Simulation summary

Crystal  Symmetry  Case  Functional  Remark  Result
surface-bound P atom on the Al-terminated NiAl(100) slab  -  P at its most stable site, 1.5 atoms/nm²  RPBE on rescaled rev-vdW-DF2 geometries  the same calculation in rev-vdW-DF2 missed its lab check on pure metals; the clean slab may be magnetic  reaction energy ΔE of PH3(g) → P(ads) + 3/2 H2(g) (ΔE < 0 exothermic) -1.66 eV
Pb2ZrTiO6  #160  Ir(Ti)  DD-RSH-CAM  -  nearest-neighbour Ir–O distance, charge state -5 1.98 angstrom; distance of the Ir atom from the lattice site, charge -5 1.25 angstrom
amorphous phase of In-Ga-Zn-O with 1:1:2 cation stoichiometry  -  O atom (bonded to 1 In, 1 Ga and 2 Zn; 3.25 Å from the defect) at an O vacancy (charge 0; the missing O was bonded to 2 In and 2 Zn; nearest metals Zn at 1.6 Å, In at 1.9 Å, In at 2.4 Å, Zn at 2.6 Å and Ga at 3.3 Å)  HSE06 on r²SCAN geometries  such values missed their lab check; a learned potential made the glass  ¹⁷O quadrupole coupling constant (C_Q) 2.16 MHz
amorphous ternary oxide containing indium and gallium in a mole ratio of 1 to 2  -  Ga atom (bonded to 4 O at 1.82 to 1.87 Å), sample 8, generated by quenching, no defect introduced  r²SCAN  such values missed their lab check; a learned potential made the glass; the sign means little, as η is near 1  NQCC C_Q for Ga-71 -9.2 MHz; EFG tensor asymmetry 0.99
cubic Y2O3  Ia-3  interstitial Ni  G0W0@r²SCAN + r²SCAN relaxation energies  a lower state may be missing; less sure for a partly filled d or f shell; an unsure finite-size correction; the carriers may be the host's own; a charge may not be stable; the host's gap may be too narrow; not converged with the cell's size; not checked against measurements  (4+/3+) charge transition level above the VBM 0.49 eV
wurtzite AlN  -  Vac(N)-Hf(Al) pair, μ_tot(q = -1) = 1 μB, μ_tot(q = -2) = 0 μB  DD-r²SCAN  such values missed their lab check  vertical emission energy for radiative electron capture at charge state -1 0.52 eV; E_opt (vertical), electron photoionization to the conduction band from charge -2 1.86 eV; vertical photoluminescence energy for hole capture at charge -2 4.79 eV; vertical absorption energy for exciting a valence band electron to the defect at charge -1 6.13 eV
interstitial-type O defect near the boundary of non-crystalline HfO2 on non-crystalline InGaZn4O7  -  position 0.1 Å into a-InGaZn4O7 from interface 2, 2 O nearest neighbours at charge +2, 1 Ga + 1 Hf + 1 Zn nearest neighbours at charge -2  r²SCAN  one site in one model; one charge is only metastable; the glass itself may hold the carrier; the same calculation in HSE06 missed its lab check  defect level (+2/+1) above EV of a-InGaZn4O7 -0.56 eV
uncovered GaN(10-10)  -  band of the Ga-Cl stretch of Cl bonded to Ga (one mode per cell) at the reacting site after the step HfCl4 → HfCl3* + Cl*, 1.0 nm² per periodic cell  rev-vdW-DF2  the product may have lower forms; less sure, as it couples to atoms that were held  harmonic wavenumber 359 cm-1
aqueous-phase H3PO4 attack cleaving the Ge–N linkage of the GeF3-NH2 cluster representing an oxidized germanium nitride surface  -  3 additional explicit water molecules, 1 M etchant, associative mechanism  ωB97M-V/C-PCM//B3LYP-D4  this method missed its lab check  Gibbs free energy barrier at 25 °C (largest rise from the reactants or any preceding minimum) 96.2 kJ/mol; log10 of the Eyring rate constant per bond (s⁻¹) at 25 °C and 1 M etchant -4.1
HfO2  Pca21  La on Hf's site next to N on O's site, in its lowest form at each charge  HSE06  not checked against measurements  (2+/1+) charge transition level above the VBM 1.83 eV; pressure coefficient of the (+2/+1) transition level relative to the valence band maximum 1 meV/GPa; rate of change with pressure of EC − ET for the (+2/+1) level 8 meV/GPa
Si3N4 on polar GaN surfaces  -  Si atom (bonded to 2 N at 1.64 to 1.66 Å and 1 Si at 2.26 Å; 1.7 Å from the defect's centre; 4.6 Å into the amorphous Si3N4 from the interface at the Ga face (0001) of GaN) at an N vacancy (charge +1; 5.1 Å into the amorphous Si3N4 from the interface at the Ga face (0001) of GaN) in a stack  HSE06  one small model of the interface; includes a wider rearrangement of the stack; atoms move off their sites; a lower structure may be missing  ground-state Si partial charge from intrinsic atomic orbitals 1.04 e
amorphous phase of In-Ga-Zn-O with 3:2:1 cation stoichiometry  -  O atom (bonded to 1 In, 2 Ga and 1 Zn; 3.51 Å from the defect) at interstitial H (charge -1; as H on metal; nearest metals In at 1.8 Å, Ga at 2.5 Å, Zn at 2.7 Å, In at 3.0 Å and Ga at 3.1 Å)  HSE06 on r²SCAN geometries  such values missed their lab check; a learned potential made the glass; usually not the lowest form at this charge  ¹⁷O quadrupole coupling constant (C_Q) -2.82 MHz
the aqueous cleavage of the Si-Si bond of Si(OSiH3)(SiH3)2-SiH3 (a cluster model of silicon under its native oxide) by OH⁻  -  3 further explicit waters, etchant at 1 mol/L, associative path  ωB97M-V/SMD//B3LYP-D4  this method missed its lab check  Gibbs free energy barrier at 25 °C (largest rise from the reactants or any preceding minimum) 30.5 kJ/mol; log10 of the Eyring rate constant per bond (s⁻¹) at 25 °C and 1 M etchant 7.5; per-bond log_10(k_TST/L mol⁻¹ s⁻¹) at 25 °C in the dilute limit 7.5
Al7BN8  #8  Ni(Al), ordered-alloy cell, site 4b, N coordination number 4, mean interatomic distance to these N atoms 1.90 Å  r²SCAN with HSE06 band edges  less sure for a partly filled d or f shell; the host's gap may be too narrow; this method missed its lab check  (2+/0) charge transition level above the VBM 0.95 eV; (2+/0) charge transition level below the CBM 4.14 eV; (0/1-) charge transition level above the VBM 2.30 eV; (0/1-) charge transition level below the CBM 2.79 eV; (1-/2-) charge transition level above the VBM 3.96 eV; (1-/2-) charge transition level below the CBM 1.12 eV
zinc-blende AlAs  F-43m  Be on Al's site next to Be on Al's site, in its lowest form at each charge  DD-r²SCAN  not checked against measurements  V_rel (q = -1, EF = VBM) -18.9 Å3; relaxation volume for q = -1, EF at the CBM -16.0 Å3; biaxial strain coefficient of the defect formation energy ((001) plane, tensile positive), lowest value over all orientations, charge state -1, Fermi energy at the valence-band edge 90 meV/%; largest (most positive) strain derivative of the formation energy among defect orientations, (001) biaxial tension, charge state -1, Fermi level at the valence band maximum 109 meV/%; rate of change of the formation energy with uniaxial-stress tensile strain along [110], q = -1, Fermi energy at the valence band edge, lowest value over orientations 33 meV/%; formation energy change per unit tensile strain under [110] uniaxial stress, highest value over orientations, q = -1, EF at the valence band maximum 72 meV/%
CH2CNH(a) → CH2CN(a) + H(a) on CoSi2(110)-Co/Si  -  -  rev-vdW-DF2  not checked against measurements  surface reaction energy ΔE, each adsorbate in its own cell 0.51 eV
RhAl  Pm-3m  neutral Al vacancy  RPBE on r²SCAN geometries  not checked against measurements  formation energy referenced to bulk Al 1.89 eV
interstitial Ni atom in porous organosilicate glass (SiCOH) with two methyls per three Si atoms  -  q = +1, EF = Eg/2 above the VBM, average of the lowest-energy sites of all cells  r²SCAN+rVV10 on r²SCAN geometries  not checked against measurements; the glass is a bond-switching model  formation energy in the Ni-rich limit (bulk Ni reference) 2.66 eV; E_sol vs. isolated Ni atom -2.19 eV
SiIOCH(CH2N(CH3)2)(CH3) adsorbed on Ni/Si-terminated NiSi(010) (axes b < a < c)  -  -  r²SCAN+rVV10//rev-vdW-DF2  the same calculation in rev-vdW-DF2 missed its lab check; some starts fell apart, so it may be short-lived  formation energy (against CH4(g), NH3(g), H2O(g), SiH4(g), HI(g) and H2(g)) 0.87 eV
uncovered, distorted (100) face of TaN in its cubic phase  -  N atom (bonded to 2 C and Zr) of intact adsorbed Zr(NEtMe)4, adsorption density 0.65 nm⁻²  PBEsol ΔSCF on r²SCAN+rVV10 geometries  not checked against measurements; the thin slab distorts; the surface is metastable, as it has a lower form; the slab is probably too thin, so it may be 0.4 eV off; the hole is probably overscreened in this small cell; a charge-transfer final state, so the main line may lie higher  core-level N 1s binding-energy shift (relative to N bonded to 2 C and Zr in gaseous Zr(NEtMe)4, after adding the adsorbate-free surface's work function) -0.55 eV
amorphous Ga-Zn oxide (Ga:Zn = 5:1)  -  O atom (bonded to 2 Ga and 1 Zn; 2.76 Å from the defect) at an O vacancy holding one H (charge +1; as H on metal; the missing O was bonded to 2 Ga and 1 Zn; nearest metals Ga at 1.7 Å, Zn at 2.0 Å, Ga at 2.5 Å, Ga at 2.8 Å and Ga at 3.2 Å)  HSE06 on r²SCAN geometries  such values missed their lab check; a learned potential made the glass  ¹⁷O quadrupole coupling constant (C_Q) 6.91 MHz
InGaZnO4 (amorphous, low density, 5.24 g/cm³)  -  In atom (neighbours O at 2.11, 2.12 and 2.20 Å; nearest metal Zn at 2.98 Å; 2.15 Å from the defect) with the most spin in its sphere at an O vacancy holding one H (charge 0; as H on metal; the missing O was bonded to 1 In and 2 Zn; nearest metals Zn at 1.6 Å, Zn at 2.0 Å, In at 2.1 Å, Zn at 3.8 Å and In at 4.0 Å)  LAK on r²SCAN geometries  not checked against measurements; a learned potential made the glass; it may ionize in a larger cell; the isotropic part lacks core polarization; this form is never the stable one in HSE06  ¹¹⁵In isotropic hyperfine coupling constant 6850 MHz; principal ¹¹⁵In hyperfine coupling constant of least magnitude 6777 MHz; ¹¹⁵In HFCC (intermediate-magnitude principal component) 6778 MHz; principal ¹¹⁵In hyperfine coupling constant of greatest magnitude 6993 MHz
normal Si-O bond near the interface of a-Al2O3 on a-SiO2  -  0.4 Å into the amorphous Al2O3 from interface 1, total charge 0, reaction: among the atoms of Si-O + a free H atom, a step that breaks Al-O, Al-O and Al-O and forms Al-O and O-H  r²SCAN+rVV10  one path at one site in one model; a more direct path may be much lower; not checked against measurements  ETS relative to the isolated neutral site and a free H atom 1.41 eV
amorphous phase of In-Ga-Zn-O with 3:1:1 cation stoichiometry  -  Zn atom (bonded to 4 O; 3.81 Å from the defect) at interstitial H (charge -1; as H on metal; nearest metals In at 1.9 Å, In at 1.9 Å, Ga at 3.2 Å, Ga at 3.3 Å and Ga at 3.3 Å)  HSE06 on r²SCAN geometries  such values missed their lab check; a learned potential made the glass; usually not the lowest form at this charge  C_Q(⁶⁷Zn) 34.1 MHz
rutile GeO2  #136  W(Ge), charge +1, spin 1/2, about D2h symmetry, nucleus: O with 2 Ge at 1.89 to 1.94 Å and 1 W at 1.94 Å, 1.94 Å from the atom with the most spin, mean of 4 alike  PBEsol on HSE06 geometries  -  a_iso(¹⁷O) 1.86 MHz; axial component of the ¹⁷O hyperfine tensor, (A∥ − A_iso)/2 -2.47 MHz; electric quadrupole interaction constant eQV_zz/h of O-17 3.79 MHz; ∫(ρ↑ − ρ↓) dV over the atom's Voronoi cell 0.034 electrons
gaseous RhCl(CO)2  -  10 Pa in 100 Pa of N2  ωB97M-V//PBE0-D3(BJ)  not checked against measurements  base-10 logarithm of the equilibrium fraction of formula units that are monomeric at 100 °C -10.9; base-10 logarithm of the equilibrium fraction of formula units that are monomeric at 200 °C -7.0; base-10 logarithm of the equilibrium fraction of formula units that are monomeric at 400 °C -2.8
amorphous ternary oxide containing gallium and zinc in a mole ratio of 1 to 2  -  O atom (neighbours Ga at 1.85 Å (which has 4 O), Zn at 2.02 Å (4 O), Zn at 2.03 Å (4 O), Zn at 2.20 Å (4 O); 2.89 Å from the defect) at an O vacancy (charge 0; the missing O was bonded to 2 Ga and 1 Zn; nearest metals Ga at 1.5 Å, Ga at 1.6 Å, Zn at 2.0 Å, Zn at 2.7 Å and Zn at 3.6 Å)  LAK with a full core hole on r²SCAN geometries  such values missed their lab check; a learned potential made the glass  E_onset(with defect) − E_onset(without defect) for the same atom's O K-edge absorption -0.17 eV; shift of the intensity-weighted mean energy of the O K-edge absorption vs. the same atom with the defect absent 0.01 eV
Mn/Cu(110) (single adatom, 1.5% biaxial tensile strain)  -  -  r²SCAN+rVV10  this method missed its lab check on metal adatoms  adsorption energy relative to the free atom (negative = bound) -3.149 eV
amorphous In-Ga oxide (In:Ga = 1:1)  -  O atom (bonded to 2 In and 1 Ga; to 3 In and 1 Ga without the defect; 2.89 Å from the defect) at an O vacancy holding one H (charge -1; as H on metal; the missing O was bonded to 1 In and 2 Ga; nearest metals Ga at 1.7 Å, In at 2.0 Å, Ga at 3.0 Å, Ga at 3.5 Å and Ga at 3.5 Å)  HSE06 on r²SCAN geometries  such values missed their lab check; a learned potential made the glass; it may ionize in a larger cell; metals trap two of the electrons, and in HSE06 such forms are almost never as stable as charge +1; includes a lasting rearrangement of the glass  ¹⁷O quadrupole coupling constant (C_Q) 4.60 MHz
reaction [Fe(CH3N5)2(OH)2(H2O)2]⁺(aq) ⇌ [Fe(CH2N5)(CH3N5)(OH)2(H2O)2](aq) + H⁺(aq)  -  ligand, in any protonation state: 5-aminotetrazolate  ωB97M-V/SMD//B3LYP-D4 with no outer waters and a literature proton hydration energy  this method missed its lab check; the method's mean absolute error on like measurements is 4.1 log units  pK_a at 25 °C 3.0; ΔrG⦵(25 °C) 17.0 kJ/mol
Ir(111), with a quarter layer of O in fcc hollows (2×2)  -  C atom (bonded to 3 C, and to O of the surface) of intact adsorbed (1,3-cyclohexadiene)(methylcyclopentadienyl)iridium, coverage 0.98 per nm²  RPBE ΔSCF on r²SCAN+rVV10 geometries  not checked against measurements; partly dissociated, with a bond stretched by over 18%; a bond of the surface opens  core-level C 1s binding-energy shift (relative to C bonded to 3 C and Ir in gaseous Ir(MeCp)(chd), after adding the adsorbate-free surface's work function) 0.56 eV
short-circuited Au(111)/Hf0.5Zr0.5O2(001)/Au(111) capacitor with a polar Pca2_1 film  -  8 cation planes thick, ordered alloy, fcc Au strained to fit the film, abrupt single-domain model, polarization counted from cubic fluorite, polarized from bottom to top, with one O moved from the film's outermost layer into the electrode at the top interface, one per 79 Å², neutral cell  r²SCAN+rVV10  not checked against measurements; an electrode reconstructed; the defect may be spread over several sites  distance from the vacancy to the nearest Zr atom after relaxation 2.09 angstrom; distance from the vacancy to the nearest O atom after relaxation 1.76 angstrom; distance from the vacancy to the nearest Hf atom after relaxation 1.99 angstrom; distance from the vacancy to the nearest Au atom after relaxation 2.26 angstrom; relaxed nearest-neighbour distance from the displaced O to Au 2.11 angstrom